First-principles data

crystal, symmetry, system, theory, remark, result
K3F2Br (100) surface, "Immm, No. 71", 12.8 Å film, PBEsol, -, VBM depth below vacuum 5.06 eV
Cd5HgS3Se3, "Cm, No. 8", -, PBEsol, -, E_f -0.52 eV per atom
NiZnGa, "P42/mmc, No. 131", -, MACE-MPA-0 (machine-learned potential), -, shear modulus (VRH average) 46.00 GPa; polycrystalline Young's modulus (Hill) 119.3 GPa; C11 186.6 GPa; C12 15.53 GPa; C13 67.15 GPa; C33 226.4 GPa
TiMn3Co4, Im-3m, -, PBEsol+DMFT, -, largest local d moment surviving at long times in the paramagnet 3.346 μB; maximum instantaneous local moment of a d shell 3.546 μB
Ni3W, "Pm-3m, No. 221", -, PBEsol, -, magnetization M 0.40 μ_B/atom
Ga2GeTe, I-42d, "(110) surface, 12.6 Å film", LDA, doubtful: it includes the strain energy of another functional's geometry, surface energy per unit area 0.68 J m⁻²
BaBi3 (311) surface, "Pm-3m, No. 221", 4.6 Å film, PBEsol, doubtful, WF 2.92 eV
BaSr2Cd6N6, "P-31m, No. 162", -, PET-MAD-S 1.6 (machine-learned potential), -, cell volume per atom 17.1 A^3/atom